Calculated properties

Within r2SCAN, Al2O3 (space group Pnnm) is found to have a static εr of 7. As measured, Al2O3 (α (corundum), R-3c) has a static permittivity of 9.6 (298 K, 99% Al2O3 ceramic).
hafnium monosilicide (space group F-43m) was studied in HSEsol, where its static εr equals 25.
LiLa3Ti2O9 (space group P21/c) was studied in HSE06, where its static εr equals 37.
Within r2SCAN+U, Ti4Cu3Li2Na3O12 (space group P-1) is found to have a static εr of 21.
LiAlTiO4 (space group Imma) was studied in HSEsol, where its static εr equals 71.
Within r2SCAN, AlInS3 (space group P6_1) is found to have a static εr of 9.
GaVO4 (space group P-1) was studied in r2SCAN+U, where its static εr equals 10.
Within r2SCANh, Mg2Ga2(CN2)5 (space group P-1) is found to have a static εr of 11.